First-principles data

- IrLiS₂ [#166]: vdW-DF3-opt1 energy of formation -0.82 eV/atom
- CdPb₄STe₄ [#166], at 4 GPa: DFT (PBEsol) volume 28.4 Å³/atom